First-principles data

At the rev-vdW-DF2 level, star-C4 adsorbed on Si-terminated CoSi2(111) (star-C4: three bare carbon atoms around a fourth) shows a net charge of the adsorbed species by Bader analysis of -2.78 e, a ΔΦ (after minus before adsorption) at one adsorbate per 1.12 nm² of -0.04 eV and a maximum harmonic vibrational wavenumber of the adsorbate of 1149 cm^-1.
According to r2SCAN+rVV10, a freestanding Hf$_{0.5}$Zr$_{0.5}$O$_{2}$ membrane with (-111) faces and 5 cation layers, derived from the monoclinic P21/c polymorph (Hf and Zr alternating plane by plane, 4 surface O swapped for 2 F apiece on each side of a cell of area 44 Å²) (remark: not checked against measurements) has a mean cation–O bond length for 3-coordinate O on the lower-vacuum-level side of 2.06 Å, an average Bader charge Q$_{B}$ of oxygen with 3 neighbouring cations at the face where the vacuum level is lower of -1.25 e, a mean cation–O bond length for 4-coordinate O on the lower-vacuum-level side of 2.20 Å and an average Bader charge Q$_{B}$ of oxygen with 4 neighbouring cations at the face where the vacuum level is lower of -1.32 e.
At the PBEsol on r2SCAN+rVV10 geometries level, (Er + Ta)-doped rutile TiO$_{2}$ (8-f.u. cell, Ti sites substituted with 1 Er and 1 Ta) (lowest-energy arrangement identified, zero stress, space group Cm (No. 8), axes of the ideal rutile cell with a ≤ b) (remark: not checked against measurements) shows an average a-axis dynamical effective charge of titanium of 5.76 e, an average Born effective charge of Ti along the b axis of 5.76 e, a mean cc component of the Born effective charge tensor of Ti of 6.89 e, an average a-axis dynamical effective charge of erbium of 4.32 e, an average Born effective charge of Er along the b axis of 4.32 e and a mean cc component of the Born effective charge tensor of Er of 5.27 e.
At the RPBE//rev-vdW-DF2 level, B-precovered Mo(110) (23.2 B per nm²) with adsorbed MoOF$_{4}$ (slab cell with a surface area of 1.12 nm²) (remark: the same calculation in rev-vdW-DF2 missed its lab check on clean surfaces; it may split as it lands; it binds differently on the clean surface) shows a coverage-induced change in adsorption energy from the clean surface (positive if weaker) of 2.20 eV.
According to HSE06 ΔSCF on r2SCAN+rVV10 geometries, a C atom (bonded to 2 H, C and S) of intact adsorbed BuSH on HfO$_{2}$ (amorphous, 6.7 surface OH per nm²) (surface concentration Γ = 0.84 nm⁻²) (remark: its lab check passed, but had no case like this; one small patch, and a learned potential made the glass) has a C 1s core-level binding energy (CLBE, from the surface's pre-adsorption vacuum level, aligned to one measured peak) of 290.28 eV.
At the r²SCAN level, an O atom (bonded to 2 In, 1 Ga and 1 Zn; to 2 In and 1 Zn without the defect; 3.41 Å from the defect) at interstitial H (charge +1; as a hydroxyl; nearest metals Ga at 2.3 Å, Zn at 2.6 Å, In at 2.8 Å, In at 2.9 Å and In at 3.0 Å) in amorphous-phase InGaZnO$_{4}$ (remark: such values missed their lab check; a learned potential made the glass; includes a lasting rearrangement of the glass) shows a ¹⁷O NMR quadrupolar coupling parameter C_Q of 2.30 MHz and a quadrupole asymmetry parameter η of 0.83.
At the r²SCAN level, As-doped wurtzite AlN (4.17% anion substitution) (monodomain state, Al$_{48}$N$_{46}$As$_{2}$ cell at its equilibrium lattice parameters) (remark: not checked against measurements) shows an e33 of 1.38 C/m², an e31 of -0.49 C/m², an e15 of -0.28 C/m² and an effective e$_{31}$ of a clamped film of -0.85 C/m².
At the transition-state theory on r2SCAN+rVV10 level, bis(cyclopentadienyl)ruthenium adsorbed on a full inhibitor layer of trimethoxy(propyl)silane (bound by Si(nPr)(OMe)3 → SiC6H15O3* + ½ H2; 1.9 per nm²), less one molecule per cell, on bare (0001) face of ruthenium (surface cell area 1.57 nm², p = 10 Pa) (remark: not checked against measurements; it binds more strongly between the inhibitors; rates may be too high at low temperature; with estimated vibrations) shows a lg θ$_{eq}$ for molecular adsorption at 250 °C, with no reactions considered of -3.2.
At the r²SCAN level, v$_{Zr}$-mediated Ta$_{Zr}$ diffusion in m-zirconium(IV) oxide (path: the lowest for long-range travel along one line, charge -3) (remark: a rival form or path lies close; not checked against measurements) shows a lowest principal value of the migration dipole tensor, P$_{saddle}$ − ⟨P$_{ground}$⟩ with the ground state averaged over its orientations (positive when it dilates the lattice) of -16.0 eV, an intermediate principal component of the activation elastic dipole, saddle point minus orientation-averaged ground state (positive if it expands the crystal) of -1.2 eV and a highest principal value of the activation elastic dipole tensor (saddle point minus orientation-averaged ground state, positive for expansion) of 8.2 eV.
According to GGA-PBEsol, ZrO$_{2}$ (polar orthorhombic, No. 29) doped with Y and W on 12.5% and 6.25% of the cation sites respectively (zero stress, one Zr$_{26}$Y$_{4}$W$_{2}$O$_{64}$ special quasirandom structure (SQS)) has a ⟨ε^S⟩, static relative permittivity of 27.6, an ε$_{11}$^S (static, a = long axis) of 23.0, a low-frequency dielectric constant along [010], clamped cell of 31.0 and a clamped static relative permittivity along the polar axis c of 28.9.
At the PBEsol on rescaled r2SCAN geometries level, a neutral missing carbon atom (v$_{C}$) in molybdenum monocarbide [P-6m2] (referenced to elemental C) (remark: not checked against measurements) shows a formation enthalpy of 2.08 eV.
At the scalar-relativistic ωB97M-V level, an isolated neutral Be–Zr atom pair (head-on impact, CM-frame energies, lowest electronic state obtained) (remark: not checked against measurements) shows a closest-approach distance at 1 eV of 1.862 Å, a closest-approach distance at 3 eV of 1.598 Å, a closest-approach distance at 10 eV of 1.270 Å, a closest-approach distance at 30 eV of 1.028 Å, a closest-approach distance at 100 eV of 0.769 Å and a closest-approach distance at 300 eV of 0.543 Å.
At the RPBE//r2SCAN+rVV10 level, the etch step (*O)2SiF2 + CF4(g) → (*O)SiF3 + *OCF3 (CF4 breaking the Si-O back bond) on a-SiO$_{2}$ surface at a coverage of 4.1 F nm⁻² (at the Si atom initially bonded to two F (1.56, 1.58 Å) and two O (1.60, 1.61 Å), 1.61 Å bond cleaved, 1.45 nm² surface cell) (remark: not checked against measurements; one patch of a glass that a learned potential made; one site of one small amorphous model; the surface is metastable, as it has a lower form) shows an adsorption energy E$_{ads}$ before reaction (negative = exothermic) of 0.27 eV and an E$_{rxn}$ (product minus isolated reactants) of 0.50 eV.
According to r²SCAN, an O atom (bonded to 3 In and 1 Zn; 3.97 Å from the defect) at interstitial H (charge -1; as H on metal; nearest metals Zn at 1.6 Å, Zn at 1.7 Å, In at 2.7 Å, Zn at 2.7 Å and In at 2.8 Å) in a-In-Zn-O (cation ratio In:Zn = 1:3) (remark: not checked against measurements; a learned potential made the glass; usually not the lowest form at this charge; without the cell's charged background, about 0.2 eV higher per unit of positive charge; with the core hole its sign may differ) has an O 1s binding energy shift in the initial-state approximation, relative to the O mean in the pristine film of -0.12 eV and an O 1s binding energy shift without final-state effects, relative to the same atom in the absence of the defect of 0.03 eV.
At the r²SCAN level, interstitial H next to interstitial O in diamond-cubic Ge [Fd-3m] (at the measured lattice, charge +1, C2 symmetry, local vibrational mode: the highest of 5, mainly a stretch of O-H) shows a fraction of the mode's kinetic energy localized on the defect's H atom of 0.94, a fraction of the mode's kinetic energy localized on the defect's O atom of 0.06 and an angle of the mode eigenvector to a ⟨110⟩ axis at the defect's hydrogen atom of 0 deg.
According to r²SCAN, an O atom (bonded to 2 In and 2 Ga; 3.72 Å from the defect) at interstitial H (charge -1; as H on metal; nearest metals In at 1.9 Å, In at 1.9 Å, Ga at 2.7 Å, Ga at 2.8 Å and Ga at 3.3 Å) in a-In-Ga-O (cation ratio In:Ga = 1:2) (remark: not checked against measurements; a learned potential made the glass; usually not the lowest form at this charge; without the cell's charged background, about 0.2 eV higher per unit of positive charge; with the core hole its sign may differ) has an O 1s binding energy shift in the initial-state approximation, relative to the O mean in the pristine film of -0.07 eV and an O 1s binding energy shift without final-state effects, relative to the same atom in the absence of the defect of -0.23 eV.
At the PBEsol + a Boltzmann size-effect model level, NbPd$_{2}$ [Immm] (single-crystalline, specularity parameter p = 0, average over crystal orientations) (remark: not checked against measurements; its bulk resistivity comes from a calculation that missed its lab check) shows an electrical resistivity at T = 295 K for a square cross-section interconnect line with 5 nm width of 33.0 uOhm cm, an electrical resistivity at T = 295 K for a square cross-section interconnect line with 10 nm width of 22.5 uOhm cm, an electrical resistivity at T = 295 K for a square cross-section interconnect line with 20 nm width of 17.3 uOhm cm and an electrical resistivity at T = 295 K for a square cross-section interconnect line with 50 nm width of 14.3 uOhm cm.
According to optB88-vdW//rev-vdW-DF2, the CH$_{3}$CH$_{2}$CH$_{2}$CH$_{3}$ adsorbate on the Si termination of TiSi(210) (axis convention b < c < a) (remark: the same calculation in rev-vdW-DF2 missed its lab check) has an adsorbate binding energy (negative = attractive) of -0.56 eV and an E$_{f}$ (vs. CH$_{4}$(g), H$_{2}$(g)) of 1.39 eV.
At the RPBE level, a Cl adatom on Co(0001) shows a shortest distance to an Co atom at the most stable adsorption site of 2.38 Å, a height h at the preferred adsorption site, above the top atom of the clean surface of 1.91 Å, a Bader charge q in the most favorable site of -0.54 e, an absolute value of the Hirshfeld-projected spin moment on the adatom, most stable site of 0.10 μ_B and an energy in the hcp hollow less that in the fcc hollow of -0.034 eV.
According to transition-state theory on r2SCAN+rVV10, the reaction O-H* + Mo(NMe2)4 → O-Mo(NMe2)3* + HNMe2 (Mo(NMe2)4 = tetrakis(dimethylamido)molybdenum) on beta-Si$_{3}$N$_{4}$ (0001) with 6.0 OH and 6.0 NH groups per nm² (surface cell area 1.50 nm², p = 10 Pa) (remark: this method missed its lab check on sticking probabilities; from a constrained structure, not a true saddle; the slab has a lower form; with estimated vibrations) has an Arrhenius activation energy for reaction from the adsorbed state (250 °C) of 0.50 eV, a lg(A/s⁻¹) for the forward reaction of the adsorbed reactant, T = 250 °C of 9.9, a log10 of the forward rate constant from the adsorbed state (s⁻¹) at 250 °C of 5.0 and a log10 of the probability of reaction per gas-surface collision at 250 °C of -4.8.
At the scalar-relativistic PBE0 level, an isolated neutral Cr–Sr atom pair (head-on impact, CM-frame energies, lowest electronic state obtained) (remark: not checked against measurements) shows a closest-approach distance at 1 eV of 2.354 Å, a closest-approach distance at 3 eV of 1.988 Å, a closest-approach distance at 10 eV of 1.595 Å, a closest-approach distance at 30 eV of 1.318 Å, a closest-approach distance at 100 eV of 1.040 Å and a closest-approach distance at 300 eV of 0.807 Å.
According to ωB97M-V//ωB97X-D3(BJ), gas-phase SiH4 activation by RhCl(PF3) through oxidative addition to yield RhH(SiH3)Cl(PF3) (remark: this method missed its lab check on activation energies) has an enthalpy change from the isolated reactants to the transition state of step 2 of 2 on the S = 1 surface at 298 K of 62.1 kJ mol⁻¹.
At the r²SCAN level, Tl on In's site at the coherent twin boundary on (111) in InAs [F-43m] (a rotation twin, charge 0) (remark: not checked against measurements) shows an E$_{seg}$ at the site nearest the fault plane, negative for binding of -0.003 eV and a Δγ per 1% of sites (dilute random solution estimate) of 0.1 mJ/m².
At the DD-PBE0 level, a single F-for-O substitution in an amorphous oxide with cation composition In:Ga:Zn = 3:1:1 (remark: a learned potential made the glass; not checked against measurements; the sites that gave a value needn't be typical) shows a site-to-site spread (1σ) in the reaction energy of filling V_O from ½F$_{2}$ (empty q = 0, filled q = +1, E$_{F}$ at the CBM) of 0.56 eV and a site-to-site spread (1σ) in the reaction energy of filling V_O from ½F$_{2}$ (empty q = +2, filled q = +1, E$_{F}$ at the CBM) of 0.53 eV.